Computed values

[r2SCAN meta-GGA] Mg3HfCo8 [P3m1], neutral Hf-on-Co antisite (site 4 of 4), 36-atom cell: near-Fermi-level density of states (DOS, window half-width ≈ 0.4 eV) = 0.772 states/eV per atom, spin polarization near the Fermi level = -48.79 %, total spin moment per cell = 33.29 μB, maximum local spin moment = 1.841 μB